1. C1 Si1 (F-43m), Si-site In at the Si core of the 90° Lomer dislocation, Burgers vector 1/2⟨110⟩, line along ⟨110⟩, glide plane (001), core structure: 5/7 ring, one defect per 12.3 Å of line: HSE06 on r²SCAN geometries (remark: not checked against measurements; the crystal between the cell's cores is strongly sheared) equilibrium charge state q at the dislocation core for E_F = E_VBM + E_g/2 -1 e, ground-state charge of the defect in bulk material away from the dislocation, E_F at the middle of the band gap -1 e, charge transition level ε(0/-1) at the dislocation core, relative to the bulk VBM 0.76 eV, +1/0 charge-state transition energy in the bulk crystal, away from the dislocation, referenced to the bulk valence band edge 0.03 eV, 0/-1 charge-state transition energy in the bulk crystal, away from the dislocation, referenced to the bulk valence band edge 0.47 eV